Simulation summary

Compound	Space group	System	Theory	Result
Th2Al2C3	Pnnm	-	r2SCAN+SOC	volume per atom 16 Å3/atom
ScInTe3	Cmc2_1	two-dimensional crystal, 1L nanosheet	HSE06	computed VBM–CBM gap 1.3 eV